Simulation summary

VMo3Ga2C2 (vanadium molybdenum gallium carbide) (P3m1), (11-20)-oriented surface, thickness t = 7.5 Å by PET-MAD-S 1.6 (machine-learned potential) -> specific surface energy 2.47 J/m^2